DFT results

formula  space group  case  method  remark  result
AgAlCuSc  F$\bar{4}$3m  -  DFT (LDA)  -  N(E) within ~0.4 eV of E$_{F}$ 0.411 states/eV per atom
Ni2CuAl4  R3m  (11-20) surface, 6.9 Å film  DFT-HSE06  -  N(E) within ~0.2 eV of E$_{F}$ 0.366 states/eV per atom
BCaNPd (100) surface  P4/nmm  16.8 Å film  DFT-r2SCAN  doubtful  work function 3.13 eV
La$_{3}$NbO$_{7}$  Cmcm  bismuth on the niobium site, 1 in 4  DFT-r2SCAN  -  substitutional energy 7.25 eV
CaRuY$_{2}$ (110) surface  P4/mmm  4.8 Å film  DFT-PBEsol  -  N(E) within ~0.2 eV of E$_{F}$ 1.056 states/eV per atom
stannite-type CdCu$_{2}$SnTe$_{4}$  -  zinc on the cadmium site, 1 in 4  SevenNet-0 (machine-learned potential)  -  substitutional energy -0.04 eV
TiZn$_{4}$Zr  F$\bar{4}$3m  neutral zirconium vacancy, 24-atom cell, from the pure elements  DFT-r2SCAN  -  formation enthalpy 2.90 eV
As$_{4}$Sc$_{5}$Se  Immm  -  BEEF-vdW  doubtful: it includes the strain energy of another functional's geometry  ΔH$_{f}$ -1.42 eV/atom
Pt7Ag2  P-31m  (0001) surface, 20.7 Å film  WC  doubtful: it includes the strain energy of another functional's geometry  specific surface energy 1.54 J/m²
Cd$_{2}$Pb$_{5}$Se$_{2}$Te$_{5}$  Cm  antimony on the tellurium site (site 2 of 5), 1 in 15  rev-vdW-DF2  doubtful: it includes the strain energy of another functional's geometry  substitutional energy 1.21 eV
C$_{5}$Hf$_{4}$MoNNb  P1  -  DFT-PBEsol  -  ΔH$_{f}$ -0.76 eV/atom
Nb6CN2  -  (10-10) film, about 9 Å thick (on the ordered crystal's own axes), with W for the outermost Nb  DFT-PBEsol  -  work function 4.46 eV
SmCo2Ge2  I4/mmm  (101) surface, 7.3 Å film  MACE-MPA-0 (machine-learned potential)  -  specific surface energy 1.58 J/m²
GeMgSr (001) surface  Pnma  12.7 Å film  r2SCAN+D3(BJ)  doubtful: the gap is so narrow that the bands may be crossed or inverted  calculated lowest direct bandgap 0.143 eV
Ir$_{7}$Nb  Fm$\bar{3}$m  neutral carbon interstitial defect, 32-atom cell, Ir-rich  OFR2  doubtful: it includes the strain energy of another functional's geometry  formation enthalpy 2.00 eV
BS$_{3}$Te$_{4}$Y$_{8}$  R$\bar{3}$m  neutral yttrium vacancy (6-fold site), 32-atom cell, from the pure elements  DFT-PBEsol  -  formation enthalpy 2.99 eV
AuGaTiZn  Pmmm  -  BEEF-vdW  -  N(E) within ~0.4 eV of E$_{F}$ 0.622 states/eV per atom
intermetallic Pr2Pt2In  P4/mbm  -  PET-OMat-S (machine-learned potential)  -  bulk modulus B 85 GPa
CdHg$_{2}$Te$_{3}$ (110) surface  F222  7.5 Å film  DFT-PBEsol  -  ⟨d$_{NN}$⟩ 2.786 Å; slab thickness d between the centres of the outermost atoms 6.087 Å; min. internuclear distance 2.668 Å
Ge$_{3}$I$_{2}$S$_{2}$  C2/m  ultrathin sheet, 1 layer  r2SCAN+rVV10  -  electron band mass 0.16 m₀
C14 TiZn2  P63/mmc  -  DFT-PBEsol  -  N(E) within ~0.4 eV of E$_{F}$ 0.710 states/eV per atom; spin polarization near the Fermi level -16.37 %; maximum atom-resolved spin moment 0.960 Bohr magnetons
HgMg$_{3}$O$_{2}$S$_{2}$  C2  -  DFT-r2SCAN  -  average volume per atom 17.5 Å3/atom
Ti2Si  P31m  neutral Ti vacancy (11-fold site), 27-atom cell, Si-rich  DFT-PBEsol  -  formation enthalpy 2.94 eV
Fe$_{2}$Ga$_{2}$HfIr$_{2}$Ti  P$\bar{4}$m2  -  DFT (LDA)  -  calculated electronic gap between occupied and empty levels 0.000 eV